crystal, symmetry, case, theory, remark, result
La2TeO6, P2/c, -, r2SCAN, -, formation energy from the elements -2.68 eV per atom
monoclinic Co2SbTe2Se, "P21/c, monoclinic", -, r2SCAN, -, max. atomic moment 0.78 μB; net magnetization 0.10 T; magnitude of the spin polarization at the Fermi level 99 %; E(lowest non-FM order) − E(FM) 14 meV per magnetic atom
monoclinic Ca2BiI, "C2/c, monoclinic", -, r2SCAN, -, crystal density 4.88 g/cm^3; formation energy ΔE_cp relative to the most competing phases 8 meV per atom; cohesive energy 3.30 eV per atom
trigonal Cu2SiO3, "P-3, trigonal", -, r2SCAN, -, magnetic moment per atom 0.00 μB per atom
orthorhombic ZnSi2N2, "Cmc21, orthorhombic", (100) facet, r2SCAN, -, γ_surf 0.99 J/m^2
orthorhombic potassium ditungstate, "Cmce, orthorhombic", -, HSE06, -, computed E_gap 5.46 eV
LuRhO3 perovskite, -, -, r2SCAN, -, magnetic moment per atom 0.00 μB per atom
rhombohedral Bi2Sn2Te3, "R-3m, rhombohedral", -, r2SCAN+rVV10, -, cell volume per atom 32.5 A^3/atom
orthorhombic Hf3CoPt2SnSb2, "Imm2, orthorhombic", -, r2SCAN, -, magnetic moment per atom 0.00 μB per atom
monoclinic Fe2GeAs, "P21/c, monoclinic", -, r2SCAN, -, formation energy from the elements -0.02 eV per atom
Ge7Se3, Amm2, -, r2SCAN+rVV10, -, formation energy from the elements -0.05 eV per atom
tetragonal SrAl3Si, "P4/nmm, tetragonal", -, PBEsol, -, magnetic moment per atom 0.00 μB per atom
monoclinic CuS4O13, "C2/c, monoclinic", -, r2SCAN+U+rVV10, the magnetic order is undecided, magnetic moment per atom 0.06 μB per atom
tetragonal CsPdCu5P2, "P4/mmm, tetragonal", -, r2SCAN, -, formation energy from the elements -0.25 eV per atom
rhombohedral K3Na3Bi7Te14, "R-3, rhombohedral", (0001) facet, r2SCAN+rVV10, -, work function 3.66 eV
monoclinic Ag2Ga2Te3Se, "C2, monoclinic", -, r2SCAN+rVV10, -, crystal density 5.92 g/cm^3; formation energy ΔE_cp relative to the most competing phases 9 meV per atom; cohesive energy 3.17 eV per atom